First-principles data

formula & case & theory & normal stress (at 14.25% strain) [GPa] & normal stress (at 18% strain) [GPa] \\
\hline
Si solute occupying a host-atom site in the Σ5 (210)/[001] symmetric tilt GB of fcc Cu & 1 Si atom per 0.14 nm² of GB, loaded normal to the GB at 0 K, lateral dimensions fixed, 30-site bicrystal, minimum width 3.6 Å, GB spacing 12 Å, strain relative to the clean bicrystal length, tension positive & r2SCAN meta-GGA & 17.4 & 12.8 \\